Simulation summary

## a-HfO2 with a surface OH coverage of 6.7 per nm², reaction OH* + OctSH → C8H17S* + H2O (OctSH = 1-octanethiol), 2.39 nm² slab cell, gas phase at 10 Pa
transition-state theory on HSE06-D3(BJ)//r2SCAN+rVV10 results
remark: not checked against measurements; one patch of a glass that a learned potential made
EA (Arrhenius) for volatile product desorption at 250 °C: 0.78 eV
lg(k_des/s⁻¹) for gaseous product desorption, T = 250 °C: 9.2

## a-SiO2 with a surface OH coverage of 4.1 per nm², reaction [C7H5O2]* + HfCl4 → Cl* + [C7H5O2]HfCl3 at a full inhibitor layer of benzoic acid (bound by PhCOOH + OH* → C7H5O2* + H2O; 3.4 per nm²), 1.45 nm² slab cell, gas phase at 10 Pa
transition-state theory on ωB97M-V//r2SCAN+rVV10 results
remark: not checked against measurements; one patch of a glass that a learned potential made; the slab has a lower form; with estimated vibrations
EA (Arrhenius) for volatile product desorption at 250 °C: 0.95 eV
lg(k_des/s⁻¹) for gaseous product desorption, T = 250 °C: 10.5

## disordered RuO2 layer on Ru(0001), with 3.8 OH per nm² (a model of ruthenium's native oxide), reaction [C4H9O3P]H* + Ru(EtCp)2 → [C4H9O3P]Ru(EtCp)* + EtCpH (Ru(EtCp)2 = bis(ethylcyclopentadienyl)ruthenium) at a full inhibitor layer of butylphosphonic acid (bound by BuPO3H2 + OH* → PC4H10O3* + H2O; 3.8 per nm²), less one molecule per cell,, 1.57 nm² cell, gas at 10 Pa
transition-state theory on rev-vdW-DF2//r2SCAN+rVV10 results
remark: not checked against measurements; its electronic state is in doubt; one patch of a glass that a learned potential made; the reference layer relaxed to a lower form; with estimated vibrations
EA (Arrhenius) for volatile product desorption at 250 °C: 1.06 eV
lg(k_des/s⁻¹) for gaseous product desorption, T = 250 °C: 7.8

## clean (100)-oriented TiC surface, reaction [C4H9S]* + Hf(NMe2)4 → NMe2* + [C4H9S]Hf(NMe2)3 (Hf(NMe2)4 = tetrakis(dimethylamido)hafnium) at a full inhibitor layer of butanethiol (bound by BuSH → C4H9S* + H*; 2.5 per nm²), less one molecule per cell,, 1.21 nm² slab cell, gas phase at 10 Pa
transition-state theory on rev-vdW-DF2//r2SCAN+rVV10 results
remark: not checked against measurements; the separated products may be too high; with estimated vibrations
EA (Arrhenius) for volatile product desorption at 250 °C: 1.58 eV
lg(k_des/s⁻¹) for gaseous product desorption, T = 250 °C: 6.7

## θ-phase TaN(0001) capped by one monolayer of NH in the next N positions, reaction N-H* + MoO2Cl2 → N-MoO2Cl* + HCl, 0.89 nm² slab cell, gas phase at 10 Pa
transition-state theory on rev-vdW-DF2//r2SCAN+rVV10 results
remark: not checked against measurements; a structure isn't fully relaxed; its electronic state is in doubt; with estimated vibrations
EA (Arrhenius) for volatile product desorption at 250 °C: 0.23 eV
lg(k_des/s⁻¹) for gaseous product desorption, T = 250 °C: 13.0

## clean copper (111) surface, reaction C6H9* + H2O → BuCCH + OH* at a full inhibitor layer of 1-hexyne (bound by BuCCH → C6H9* + ½ H2; 6.1 per nm²), 1.48 nm² slab cell, gas phase at 10 Pa
transition-state theory on r2SCAN+rVV10 results
remark: this method missed its lab check on layers' densities and losses; other bonds change too
EA (Arrhenius) for volatile product desorption at 250 °C: 1.40 eV
lg(A/s⁻¹), desorption of the gaseous product, T = 250 °C: 19.8
lg(k_des/s⁻¹) for gaseous product desorption, T = 250 °C: 6.4

## amorphous MoO3 with 4.1 OH per nm² (a model of molybdenum's native oxide), carrying the product of O-H* + Ru(acac)2(CO)2 → O-Ru(acac)(CO)2* + Hacac, reaction Ru(acac)(CO)2* + H2 → RuH(CO)2* + Hacac, 1.46 nm² slab cell, gas phase at 10 Pa
transition-state theory on HSE06-D3(BJ)//r2SCAN+rVV10 results
remark: not checked against measurements; one patch of a glass that a learned potential made; the precursor's own reaction is doubtful
EA (Arrhenius) for volatile product desorption at 250 °C: 0.94 eV
lg(k_des/s⁻¹) for gaseous product desorption, T = 250 °C: 8.9

## clean C54-TiSi2(001), reaction C6H6N* + H2O → aniline + OH* at a full inhibitor layer of aniline (bound by aniline → C6H6N* + H*; 4.5 per nm²), 1.57 nm² slab cell, gas phase at 10 Pa
transition-state theory on r2SCAN+rVV10 results
remark: this method missed its lab check on layers' densities and losses; the slab has a lower form
EA (Arrhenius) for volatile product desorption at 250 °C: 1.52 eV
lg(A/s⁻¹), desorption of the gaseous product, T = 250 °C: 18.4
lg(k_des/s⁻¹) for gaseous product desorption, T = 250 °C: 3.7

## NH2/H-terminated Si(100)-(2×1) (one of each per dimer, all NH2 on the same side of the dimer row), reaction N-H* + MoO2Cl2 → N-MoO2Cl* + HCl, 1.18 nm² slab cell, gas phase at 10 Pa
transition-state theory on optB88-vdW//r2SCAN+rVV10 results
remark: not checked against measurements; the adsorbed by-product has given its proton to another atom
EA (Arrhenius) for volatile product desorption at 250 °C: 0.74 eV
lg(k_des/s⁻¹) for gaseous product desorption, T = 250 °C: 9.4

## TiN(111), with a full layer of O in the places of the next N, and H on one O in three, carrying the product of O-H* + Mo(MeCp)(CO)2(NO) → O-Mo(CO)2(NO)* + MeCpH, reaction Mo(CO)2(NO)* + H2 → Mo(CO)(NO)(H2)* + CO, 0.93 nm² slab cell, gas phase at 10 Pa
transition-state theory on optB88-vdW//r2SCAN+rVV10 results
remark: not checked against measurements
EA (Arrhenius) for volatile product desorption at 250 °C: 0.18 eV
lg(k_des/s⁻¹) for gaseous product desorption, T = 250 °C: 12.1

## a-Al2O3 with 7.2 F/nm², reaction Mo(PhEt)2 → Mo(PhEt)* + PhEt (Mo(PhEt)2 = bis(ethylbenzene)molybdenum), 2.22 nm² slab cell, gas phase at 10 Pa
transition-state theory on HSE06-D3(BJ)//r2SCAN+rVV10 results
remark: not checked against measurements; a structure isn't fully relaxed; its electronic state is in doubt; one patch of a glass that a learned potential made; the slab has a lower form
EA (Arrhenius) for volatile product desorption at 250 °C: 0.57 eV
lg(k_des/s⁻¹) for gaseous product desorption, T = 250 °C: 11.7

## a-Si3N4 surface bearing 4.3 NH2 groups and 4.3 NH groups per nm², reaction N-H* + Ru(EtCp)2 → N-Ru(EtCp)* + EtCpH (Ru(EtCp)2 = bis(ethylcyclopentadienyl)ruthenium) at a full inhibitor layer of (3-aminopropyl)triethoxysilane (bound by APTES → SiC9H22NO3* + H*; 1.7 per nm²), less one molecule per cell,, 1.16 nm² slab cell, gas phase at 10 Pa
transition-state theory on HSE06-D3(BJ)//r2SCAN+rVV10 results
remark: not checked against measurements; its edge-sharing tetrahedra may be unusually reactive; one patch of a glass that a learned potential made; the separated products may be too high; the slab has a lower form; with estimated vibrations
EA (Arrhenius) for volatile product desorption at 250 °C: 0.75 eV
lg(k_des/s⁻¹) for gaseous product desorption, T = 250 °C: 11.2